Q: What does r²SCAN give for SrRh₂B₂ (space group Fddd)?
A: The Sr a-axis RMS displacement at 298 K is 0.082 angstrom, the u_rms(Sr) along b at 298 K is 0.077 angstrom, the u_rms of Sr along c at 298 K is 0.093 angstrom, the Rh a-axis RMS displacement at 298 K is 0.066 angstrom, the u_rms(Rh) along b at 298 K is 0.061 angstrom and the u_rms of Rh along c at 298 K is 0.063 angstrom.